Compound, Space group, Case, Theory, Remark, Total magnetic moment per atom [μB/atom]
MnIr₃Al₂, #164, up-up-down-down antiferromagnetic order, N12, -, 0.00
VHg, #166, -, LDA+SOC, not the ground state, 0.00